MnNb5 (Cmmm) by WC => DOS within ~0.2 eV of E_F 0.995 states/eV per atom
C4MoSi2W (P3m1) by SG4 => DOS within ~0.2 eV of E_F 0.433 states/eV per atom
AuPdRuV (Pmmm) by DFT-r2SCAN (remark: doubtful) => DOS within ~0.2 eV of E_F 0.787 states/eV per atom, mean carrier speed at the Fermi energy 3.121 10⁵ m/s, spin polarisation near the Fermi level 72.76 %, maximum local spin moment 1.758 μ_B
AgAu5 (P-62m) by r²SCAN+SOC => DOS within ~0.2 eV of E_F 0.286 states/eV per atom
L12 Au3Ni (Pm-3m) by vdW-DF-C09 => DOS within ~0.2 eV of E_F 0.723 states/eV per atom, relative total energy (P4/mmm phase taken as zero) 70.20 meV per atom
N2SSc3 (Immm) by DFT-HSE06 => DOS within ~0.2 eV of E_F 0.196 states/eV per atom
W2Ti (Cmmm) by DFT-PBEsol => DOS within ~0.2 eV of E_F 1.091 states/eV per atom, Drude ħω_p (rms average over x, y and z) 6.841 eV, orientationally averaged ρλ figure of merit 5.888 10⁻¹⁶ Ω m²
HMg2Sb (P4/nmm) by WC => DOS within ~0.2 eV of E_F 0.100 states/eV per atom